{"formula": "Ti2Rh", "sg": "I4/mmm", "case": "(110) surface, 10.7 Å film", "xc": "DFT (LDA)", "work function Φ [eV]": 4.36}
{"formula": "Pt6Ca3B2Si", "sg": "C2/m, #12", "case": "neutral missing Ca atom (20-fold site), 36-atom cell, from the pure elements", "xc": "MACE-MPA-0 (machine-learned potential)", "formation energy E_f [eV]": 1.95}
{"formula": "IrSc2O6", "sg": "P42/mnm, #136", "case": "(001) surface plane, 18.7 Å film", "xc": "HSEsol+SOC", "remark": "doubtful: it includes the strain energy of another functional's geometry", "γ_surf [J/m2]": 1.58}
{"formula": "In2Rb2As2O", "sg": "C2/m, #12", "case": "(010) surface plane, 6.4 Å film", "xc": "DFT-HSE06", "valence band maximum below the vacuum level [eV]": 4.35}